Calculated properties

Calculations on rhombohedral ScTi5Zn7 intermetallic (space group R3m) with DFT-r2SCAN (remark: doubtful) yield an average volume per atom of 15.7 Å³ per atom.
With DFT-r2SCAN, we obtain for a neutral cobalt antisite on the silicon site (CoSi) (site 2 of 3) in monoclinic zirconium cobalt silicide Zr2Co3Si5 (space group C2/c) (40-atom simulation cell) an average outward displacement of the defect's nearest neighbors of 0.000 angstrom and a maximum atomic displacement in the host lattice of 0.162 angstrom.
With PBEsol+DMFT, we obtain for hexagonal V2CS (space group P6_3/mmc) a maximum dynamically screened moment of a d shell in the paramagnetic state of 0.200 μB and a maximum short-time (τ = 0) d-shell moment of 1.796 μB.
With PET-MAD-S 1.6 (machine-learned potential), we obtain for orthorhombic CaH2F4 (space group Fddd) an average volume per atom of 10.5 Å³ per atom.